- Cu2HfI6 in P-1, (111) surface: r2SCAN+rVV10 surface energy 0.11 J/m^2